Computed values

Calculations on CaWO4 (R-3m) (on the lattice of CaUO4) with PBEsol+SOC yield a calculated band gap of 1.53 eV.
With MACE-MPA-0 (machine-learned potential), we obtain for tetragonal Co₂RhSc₃ (I4/mmm) a volume of 15.8 Å³/atom.
With r2SCAN+D3(BJ), we obtain for C4N5S3 (P-1) (-1% biaxial strain in the (100) plane) a calculated band gap of 0.00 eV.
Calculations on a nanosheet of ZrTe₂ with PBEsol yield a density of states within about 0.2 eV of the Fermi level of 0.350 states/eV per atom and a mean in-plane Young's modulus of the sheet of 44.77 N/m.
With r²SCAN, we obtain for rhombohedral SnInNi₃S₂ (R-3m) (-0.75% isotropic strain within the (0001) plane) a lattice constant a of 5.357 Å, a lattice constant c of 13.40 Å, a density of 7.086 g/cm³, a mean distance to the nearest neighbour of 2.319 Å, a shortest distance from In to its first shell of neighbours of 2.717 Å and a longest distance from In to its first shell of neighbours of 2.717 Å.
With SevenNet-0 (machine-learned potential), we obtain for Ti2Ru3IrCo2 (Pmm2) (remark: doubtful: it relaxed to a cell whose proportions differ from the given one's by over 8%) a formation energy of -0.31 eV/atom.
Calculations on W2ReTe4Se2 (P3m1) with LDA (remark: doubtful: it includes the strain energy of another functional's geometry) yield a formation energy of -0.08 eV/atom.
Calculations on monoclinic CoY₃C₄ (C2/m) (fixed Ca₃CoC₄ cell) with HSE06 yield a density of states within about 0.2 eV of the Fermi level of 0.290 states/eV per atom.
Calculations on Ca5Mn5O13 (P4/m) with r²SCAN (remark: not the ground state) yield a net magnetic moment of 0.83 μB/atom.
Calculations on monoclinic Ti₂BiNaO₆ (C2/c) with r²SCAN yield a formation energy of -2.60 eV/atom.
With AM05, we obtain for rhombohedral CoMn₇ (R-3m) (remark: doubtful: it includes the strain energy of another functional's geometry) a formation energy of 0.08 eV/atom.
Calculations on hexagonal Cd₃Ag₃Mg₂ (P-6m2) (uniaxially strained by -0.8% along [1-100]) with r²SCAN yield a volume of 18.9 Å³/atom.